DFT results

Formula  Symmetry  Method  Calculated VBM–CBM gap [eV]
CaGeS2  Pm  evGW0@PBEsol  0.96